DFT results

Q: What does ωB97M-V//r2SCAN+rVV10 give for the reaction OH* + H2O2 → OOH* + H2O (surface group's replacement) on hydroxylated wurtzite ZnO(0001), with 5.6 bridging OH per nm² (1.08 nm² cell) (remark: not checked against measurements; the polar slab has an unscreened field)?
A: The binding energy before reaction (negative if bound) is -1.35 eV.